DFT results

Cs2Ta3I5Br4 in C2/m was studied in rev-vdW-DF2, where its magnetization M equals 0.00 Bohr magnetons per atom. Within r²SCAN, K2FeBeH6 in P-3m1 (no spin) is found to have a ΔHf of -0.32 eV/atom. Within r²SCAN, Mn4AuAl intermetallic in P4/mmm is found to have a calculated density of 8.16 g/cc, an energy above the convex hull of competing phases of 27 meV per atom, a cohesive energy Ec of 3.58 eV/atom and a N(EF) of 0.25 per eV per atom. layered LiCoO2 in R-3m was studied in r2SCAN+U, where its magnetization M equals 0.00 Bohr magnetons per atom. Within r2SCAN+U, vanadium dioxyfluoride in P32 is found to have a calculated density of 3.30 g/cc. Within r²SCAN, the niobium oxide Nb5O12 in I-4 is found to have an average volume per atom of 13.6 A^3/atom. Within r²SCAN, Ti3Mn3BP2 in P-62m (without spin polarization) is found to have a bulk modulus K of 231 GPa. Within r²SCAN, the rhodium indium lead sulfide Rh3InPbS2 in R-3m is found to have a calculated density of 8.97 g/cc, an energy above the convex hull of competing phases of -9 meV per atom, a cohesive energy Ec of 4.47 eV/atom and a N(EF) of 0.23 per eV per atom.